Within HSE06, AgHf2Ti (P4/mmm) is found to have a density of states within about 0.2 eV of the Fermi level of 0.502 states/eV per atom, a mean Fermi velocity of 2.847 10⁵ m/s, a shear modulus (Hill average) of 58.41 GPa, a Young's modulus (Hill average) of 149.4 GPa, an elastic constant C11 of 198.1 GPa and an elastic constant C12 of 42.74 GPa. Within SCAN+rVV10, WCr2 (Fd-3m) is found to have a density of states within about 0.2 eV of the Fermi level of 1.278 states/eV per atom. Within PBEsol, cubic intermetallic Ti₆PtPd (Pm3̄) is found to have a density of states within about 0.2 eV of the Fermi level of 1.286 states/eV per atom, a shear modulus (Hill average) of 56.30 GPa, a Young's modulus (Hill average) of 151.2 GPa, an elastic constant C11 of 254.9 GPa, an elastic constant C12 of 113.6 GPa and an elastic constant C44 of 48.33 GPa. Within HSE03, orthorhombic titanium vanadium phosphide TiVP (Pmmn) is found to have a density of states within about 0.2 eV of the Fermi level of 0.465 states/eV per atom. Within r²SCAN+D3(BJ), trigonal PtSSnTe₃ (P3m1) (+1% uniaxial strain parallel to [112̄0]) is found to have a density of states within about 0.2 eV of the Fermi level of 0.344 states/eV per atom, an energy relative to the unstrained cell of 0.311 meV/atom and a uniaxial stress, positive in tension of 0.513 GPa. tetragonal intermetallic Sr₂LaCu (P4mm) (lattice fixed to that of Ca₂LaCu) was studied in HSE06, where its density of states within about 0.2 eV of the Fermi level equals 1.004 states/eV per atom and its mean Fermi velocity equals 2.427 10⁵ m/s. Within HSE06, Sc2C (Pnnm) is found to have a density of states within about 0.2 eV of the Fermi level of 0.255 states/eV per atom. tetragonal intermetallic NiPtAl₂ (P4/mmm) (-1.6% uniaxial strain parallel to [001]) was studied in LDA, where its density of states within about 0.2 eV of the Fermi level equals 0.400 states/eV per atom and its mean Fermi velocity equals 6.919 10⁵ m/s. cubic titanium iron cobalt silicide TiFeCoSi (F4̄3m) (lattice fixed to that of CrFeCoSi) was studied in vdW-DF-cx, where its density of states within about 0.2 eV of the Fermi level equals 0.523 states/eV per atom, its mean Fermi velocity equals 2.117 10⁵ m/s, its spin polarisation near the Fermi level equals 83.43 % and its largest spin moment on one atom equals 0.559 μB. Within r2SCAN, orthorhombic intermetallic MnCoPtNi (Pmmm) ((001) biaxial strain, ε∥ = +1.5%, ε⊥ = 0) is found to have a density of states within about 0.2 eV of the Fermi level of 0.511 states/eV per atom, a mean Fermi velocity of 5.129 10⁵ m/s, a spin polarisation near the Fermi level of -34.01 %, a largest spin moment on one atom of 3.908 μB, an energy relative to the unstrained cell of 6.409 meV/atom and a mean in-plane stress, positive in tension of 5.230 GPa. CrB-type tantalum monoboride (+0.8% (001) biaxial strain) was studied in LDA, where its density of states within about 0.2 eV of the Fermi level equals 0.217 states/eV per atom, its mean Fermi velocity equals 6.549 10⁵ m/s, its energy relative to the unstrained cell equals 2.732 meV/atom and its mean in-plane stress, positive in tension equals 4.946 GPa. Within r²SCAN+rVV10, tetragonal niobium telluride Nb₃Te₂ (I4/mmm) (+1% (001) biaxial strain) is found to have a density of states within about 0.2 eV of the Fermi level of 0.488 states/eV per atom.